First-principles data

LAK on r²SCAN geometries predicts that P-doped ZnO (P63mc, 1.39% of Zn sites substituted, 5.9×10²⁰ cm⁻³) (regular array of uncharged dopant atoms, r2SCAN-optimized cell of the undoped host, site point group 3m, spin-orbit effects omitted) (remark: the same calculation in HSE06 missed its lab check) has a computed doping-induced change in the separation of the host-like conduction and valence band edges of -0.105 eV.